Computed values

Zn segregated at the fcc Cu Σ5 (210)[001] symmetric tilt GB, replacing Cu, 3.5 solute atoms per nm² by r2SCAN => shortest Zn–Cu interatomic distance 2.63 Å, Bader charge on the zinc solute 0.27 e, extra boundary-normal displacement of the grains compared with the clean boundary (positive = expansion) 0.08 Å